formula, system, method, remark, "energy of molecular adsorption, with negative values meaning bound [eV]"
"TiN(111), with a full layer of O in the places of the next N, and H on one O in three, carrying the product of O-H* + RuCpEt(CO)2 → O-RuEt(CO)2* + CpH", "H2 adsorbed, 0.93 nm² cell", optB88-vdW//r2SCAN+rVV10, not checked against measurements; the precursor's own reaction is doubtful, -0.14
bare a-HfO2, "Mo(CO)6 adsorbed, 1.19 nm² supercell", HSE06-D3(BJ)//r2SCAN+rVV10, not checked against measurements; one patch of a glass that a learned potential made, -1.21